Simulation summary

* Ti5MnPt6 (space group Immm): SevenNet-0 (machine-learned potential) min. optical phonon freq. at Γ (imag. as negative) 32.81 cm⁻¹